DFT results

PBEsol run on (11-20) Sn2InPd2Au surface in P-3m1, #164, 9.1 Å thick film finished: surface energy = 0.73 J m-2
PBEsol run on (10-10) Os2U surface in P6_3/mmc, #194, 14.0 Å thick film finished: surface energy = 2.85 J m-2
PBEsol run on (10-10) SnY2C surface in P6_3/mmc, #194, 6.2 Å thick film finished: surface energy = 1.31 J m-2
HISS+SOC run on (110) ZnAuPdSc surface in F-43m, #216, 9.0 Å thick film (remark: doubtful: it includes the strain energy of another functional's geometry) finished: surface energy = 1.23 J m-2
PBEsol run on (010) Ni2TaTiSi2 surface in Amm2, #38, 3.9 Å thick film finished: surface energy = 2.35 J m-2
PBEsol run on In2AlAs3 in P-3m1, (10-10) surface, 16.9 Å film finished: surface energy = 0.70 J m-2
PBEsol run on Pd5AgZn4 in P4/mmm, (110) surface, 8.2 Å film finished: surface energy = 1.55 J m-2
PBEsol run on (110) CsCl-type CdLu surface, 7.7 Å thick film finished: surface energy = 1.16 J m-2
PBEsol run on (11-20) NiPtFe2 surface in R-3m, #166, 3.9 Å thick film finished: surface energy = 2.34 J m-2
PET-OMat-S (machine-learned potential) run on (110) GaMn2W surface in P4/mmm, #123, 6.3 Å thick film finished: surface energy = 2.20 J m-2
r2SCAN+rVV10 run on (001) Ni5Pt6P surface in Immm, #71, 5.7 Å thick film (remark: doubtful: it includes the strain energy of another functional's geometry) finished: surface energy = 2.64 J m-2
r2SCAN run on (110) Mo3W2 surface in I4/mmm, #139, 4.4 Å thick film finished: surface energy = 3.09 J m-2
HSE06 run on La3Bi2Se in P-3m1, (10-10) surface, 15.7 Å film (remark: doubtful: it includes the strain energy of another functional's geometry) finished: surface energy = 1.24 J m-2
PET-MAD-S 1.6 (machine-learned potential) run on (010) Cd2Pb2S3Te surface in Cm, #8, 8.2 Å thick film (remark: doubtful: the cells may differ in a second way, such as a distortion that only some of them made, so their differences needn't come from the stated change) finished: surface energy = 0.28 J m-2
PBEsol run on RhCu5 in P4/mmm, (110) surface, 7.3 Å film finished: surface energy = 1.98 J m-2
MS-B86bl run on (110) Pd5Te surface in C2/m, #12, 9.2 Å thick film (remark: doubtful: it includes the strain energy of another functional's geometry) finished: surface energy = 1.05 J m-2
LDA (VWN) run on In3Al2AsSb4 in I-4m2, (100) surface, 8.9 Å film (remark: doubtful: it includes the strain energy of another functional's geometry) finished: surface energy = 0.56 J m-2
SevenNet-0+D3(BJ) (machine-learned potential) run on (100) Al2BP3 surface in Imm2, #44, 5.4 Å thick film finished: surface energy = 1.08 J m-2
BEEF-vdW run on ScCo4Sb2 in P42/mnm, (100) surface, 10.9 Å film (remark: doubtful: it includes the strain energy of another functional's geometry) finished: surface energy = 1.26 J m-2
MACE-MPA-0 (machine-learned potential) run on Fe2Al3 in I4/mmm, (001) surface, 21.4 Å film finished: surface energy = 1.14 J m-2
PBEsol run on (110) gamma-iron disilicide surface, 9.4 Å thick film finished: surface energy = 1.78 J m-2
r2SCAN run on (001) IrYO4 surface in P2_1/c, #14, 7.2 Å thick film finished: surface energy = 1.36 J m-2
PET-OMAD-S (machine-learned potential) run on (010) Rh3Ir2 surface in P2_1/m, #11, 5.7 Å thick film finished: surface energy = 2.80 J m-2
HSE06 run on (110) AlMn2Si surface in P4/mmm, #123, 6.1 Å thick film (remark: doubtful: it includes the strain energy of another functional's geometry) finished: surface energy = -0.40 J m-2